crystal	space group	system	method	remark	result
orthorhombic CuK2P	Cmcm	Ag substituting for Cu, 1 out of 8	PBEsol	-	energy of substitution -0.06 eV
rhombohedral Hf3N8TiZr4	R-3m	Cl substituting for N (next to 3 Hf and 3 Zr), 1 out of 16	r2SCAN+SOC	-	near-Fermi-level density of states (DOS, window half-width ≈ 0.4 eV) 0.345 states/eV per atom
(001) orthorhombic CoRu5Sc6 surface	Immm	6.7 Å thick layer	HSE06	-	theoretical energy gap 0.00 eV
(11-20) trigonal BeTe3Zn2 surface	P3m1	6.3 Å thick layer	HSE06	-	ionization potential (IP) 5.82 eV
(10-10) trigonal RuZn2Zr3 surface	P-3m1	15.9 Å thick layer	r2SCAN+SOC	-	E_vac − EF 3.76 eV
Ni5Cu6	C2/m	-	PBEsol	-	mean atomic volume 10.8 Å3/atom
rhombohedral CdO14Pb3Ta4	R-3m	-	r²SCAN	-	direction-averaged hole mass mh (harmonic mean) 1.726 m_0; enthalpy of mixing ΔH_mix from the Fd-3m end members Pb2Ta2O7 and Cd2Ta2O7 -27.46 meV/atom
monoclinic GeS2Si	C2	-	LDA	doubtful: it includes the strain energy of another functional's geometry	enthalpy of mixing ΔH_mix from the Imma end members SiS and GeS 12.04 meV/atom
Pt2AuAg3	P-3m1	(0001) surface, 7.1 Å film	GAM	-	near-Fermi-level density of states (DOS, window half-width ≈ 0.2 eV) 0.425 states/eV per atom
cubic CoNb6Rh	Pm-3	-	PET-OMat-S (machine-learned potential)	-	polycrystalline longitudinal sound velocity 5.939 km s⁻¹; polycrystalline transverse sound velocity 3.197 km s⁻¹; Debye temperature derived from elastic moduli 413.9 K
tetragonal AlGa2Ir3	P4/mmm	-	AM05	doubtful: the average over energy may be far from the value at the Fermi level itself, and can even change the other way	near-Fermi-level density of states (DOS, window half-width ≈ 0.4 eV) 0.396 states/eV per atom
(101) tetragonal PdSn4 surface	P4/nbm	8.5 Å thick layer	rev-vdW-DF2	-	near-Fermi-level density of states (DOS, window half-width ≈ 0.2 eV) 0.367 states/eV per atom
CaNiSb2	P4/nmm	neutral Ca vacancy, 32-atom cell	v2-sregTM	-	near-Fermi-level density of states (DOS, window half-width ≈ 0.4 eV) 0.571 states/eV per atom
CaCu3Si4O12	Im-3	-	GAM	-	electron effective mass 5.64 m_0
orthorhombic CrFe2Ir12Ta	Pmm2	-	r²SCAN	not the ground state	mean atomic volume 14.2 Å3/atom
monoclinic IrPt2S6	C2/m	neutral S-site vacancy (next to 3 Pt), simulation box of 27 atoms	rVV10	-	near-Fermi-level density of states (DOS, window half-width ≈ 0.4 eV) 0.455 states/eV per atom
SiTe2	-	Sn substituting for Si in a sheet, 1 in 8	HSE06	doubtful	ionization potential (IP) 5.66 eV
orthorhombic Cu5In	Cmmm	-	PBEsol	-	near-Fermi-level density of states (DOS, window half-width ≈ 0.2 eV) 0.319 states/eV per atom
monoclinic Ge3Sn2	C2	Si substituting for Sn (next to 2 Ge and 2 Sn), 1 out of 12	r²SCAN	-	near-Fermi-level density of states (DOS, window half-width ≈ 0.4 eV) 0.033 states/eV per atom
(110) cubic CuHfInPd surface	F-43m	9.1 Å thick layer	PET-OMAD-S (machine-learned potential)	-	surface energy σ 1.49 J/m^2
ZnSn2	Fm-3m	neutral Sn vacancy, 24-atom cell	r²SCAN	-	average outward breathing displacement of the defect's nearest neighbours -0.060 Å; maximum displacement of a host atom from its unrelaxed position 0.104 Å
tetragonal AgAl5	P4/mmm	Cd substituting for Al (site 1 of 3), 1 out of 20	r²SCAN	-	cell parameter a 2.888 Å; c lattice constant 11.86 Å; mean dopant-site bond length (CN = 12) 2.893 Å; ΔV/V (per-atom volumes) 1.859 %
PrMnGe	P4/nmm	-	TM	-	near-Fermi-level density of states (DOS, window half-width ≈ 0.2 eV) 1.334 states/eV per atom; spin polarization P close to the Fermi level 47.45 %; largest atomic spin magnetic moment 2.070 Bohr magnetons
Cl2Pb	-	(001) surface slab, thickness t ≈ 9 Å	LDA	-	ionization potential (IP) 6.68 eV